Computed values

At the r²SCAN+rVV10 level, the (102) facet of barium calcium titanium oxide BaCaTi₂O₆ in Amm2, no. 38 (remark: may be polar) shows a surface energy of 2.80 J/m2.

At the r²SCAN level, CdAl₂GeN₄ (230) in Pmn2₁, no. 31 shows a surface energy of 1.86 J/m2.

At the r²SCAN+rVV10 level, rock salt LaSe (100) shows a surface energy of 0.70 J/m2.

At the r²SCAN level, ilmenite MgTiO₃ (101̄7) shows a surface energy of 1.19 J/m2.

According to r²SCAN, the (101) facet of lanthanum silicide La₃Si in Pnma, no. 62 has a surface energy of 0.84 J/m2.

At the r²SCAN level, the (011) facet of sodium oxide Na₂O₂ in Immm, no. 71 shows a surface energy of 0.36 J/m2.

At the r²SCAN level, the (21̄1̄2) facet of bismuth titanium ruthenium oxide BiTiRuO₆ in P312, no. 149 shows a surface energy of 0.83 J/m2.

At the r²SCAN+rVV10 level, the (0001) surface of HgGa4Sb4Te in R3m (remark: may be polar) shows a surface energy of 0.50 J/m2.